DFT results

| Crystal | Space group | Case | Theory | Remark | Total spin magnetic moment of the cell [μ_B] | Largest local magnetic moment (spin contribution) [μ_B] |
|---|---|---|---|---|---|---|
| Zn6S5Se | P31m | neutral Zn vacancy (site 2 of 3), 36-atom cell | EV93 | doubtful: the moment doesn't fit the electron count, so bands are partly filled on this k-mesh | 1.425 | 0.273 |